DFT results

## WMoSiGe3 in Cm
PBEsol results
average volume per atom: 14 Å3/atom

## Y2Ga2Se in R-3m
SevenNet-0 (machine-learned potential) results
average volume per atom: 23 Å3/atom